compound, case, method, remark, result
clean (100) surface of TiN, "reaction [C4H9S]* + RuCpEt(CO)2 → [C4H9S]Ru(C5H5)Et(CO)* + CO (RuCpEt(CO)2 = dicarbonyl(cyclopentadienyl)(ethyl)ruthenium) at a full inhibitor layer of butanethiol (bound by BuSH → C4H9S* + ½ H2; 5.6 per nm²), 1.78 nm² surface unit cell, gas-phase pressure of 10 Pa", transition-state theory on r²SCAN+rVV10, "not checked against measurements; from a constrained structure, not a true saddle; its electronic state is in doubt; the reference layer relaxed to a lower form; with estimated vibrations", "Arrhenius activation energy E_a with the adsorbed state as initial state, T = 250 °C 5.20 eV; log10(A / s⁻¹) for the reaction from the adsorbed state at 250 °C 12.0; log10(k/s⁻¹) from the adsorbed state at 250 °C -38.1"
amorphous HfO₂ with 6.7×10¹⁴ OH/cm², "inhibitor layer of (3-aminopropyl)triethoxysilane (bound by APTES + H* → SiC7H18NO2* + C2H6O), lateral cell area: 1.19 nm²", optB88-vdW//r²SCAN+rVV10, r2SCAN+rVV10 missed its lab check on layers' densities and losses; one patch of a glass that a learned potential made, "full-layer coverage, until sites run out or further molecules gain over 1.1 eV less than the first 1.7 molecules per nm²"
clean Cu(111), "reaction [C4H7O2]* + Ru(EtCp)2 → EtCp* + [C4H7O2]Ru(EtCp)* (Ru(EtCp)2 = bis(ethylcyclopentadienyl)ruthenium) at a full inhibitor layer of butanoic acid (bound by nPrCOOH → C4H7O2* + ½ H2; 6.1 per nm²), less one molecule per cell,, 1.48 nm² surface unit cell, gas-phase pressure of 10 Pa", transition-state theory on rev-vdW-DF2//r²SCAN+rVV10, "not checked against measurements; a surface atom is drawn up, over an unknown barrier; from a constrained structure, not a true saddle; the final products' energy is unknown; with estimated vibrations", "log10 of net reaction events per site per second at 150 °C, disregarding competing reactions -64.1; log10 of net reaction events per site per second at 250 °C, disregarding competing reactions -52.0; log10 of net reaction events per site per second at 350 °C, disregarding competing reactions -43.7"
bare Ru(0001), "reaction Ru(EtCp)2 → C14H17Ru* + H* (by C-H scission; Ru(EtCp)2 = bis(ethylcyclopentadienyl)ruthenium) at a full inhibitor layer of 1,3-diisopropylimidazol-2-ylidene (bound by IiPr → C9H15N2* + ½ H2; 1.9 per nm²), 1.57 nm² cell, gas at 10 Pa", transition-state theory on optB88-vdW//r²SCAN+rVV10, not checked against measurements; assumes that the H is carried off; with estimated vibrations, "log10 of net reaction events per site per second at 150 °C, disregarding competing reactions -6.6; log10 of net reaction events per site per second at 250 °C, disregarding competing reactions -5.7; log10 of net reaction events per site per second at 350 °C, disregarding competing reactions -5.0"
bare W(110), "MoO2Br2 adsorbed on a full inhibitor layer of bis(dimethylamino)dimethylsilane (bound by SiMe2(NMe2)2 → SiC4H12N* + C2H6N*; 1.3 per nm²), 1.48 nm² cell, gas at 10 Pa", transition-state theory on optB88-vdW//r²SCAN+rVV10, not checked against measurements; with estimated vibrations, "log10 of the equilibrium fractional coverage by the intact molecule at 400 °C, ignoring reactions -7.8"
amorphous SiO₂ with 4.1×10¹⁴ OH/cm², "reaction Si(OH)(OtBu)3 → C12H27O4Si* + H* (by O-H scission, and then H2O leaves to the gas; Si(OH)(OtBu)3 = tris(tert-butoxy)(hydroxy)silane) at a full inhibitor layer of (dimethylamino)trimethylsilane (bound by SiMe3(NMe2) + H* → SiC3H9* + C2H7N; 2.8 per nm²), lateral cell area: 1.45 nm²", optB88-vdW//r²SCAN+rVV10, not checked against measurements; one patch of a glass that a learned potential made; the slab has a lower form, "reaction energy to the adsorbed products, relative to the separated reactants 1.76 eV; reaction energy between isolated reactants and isolated products 1.89 eV"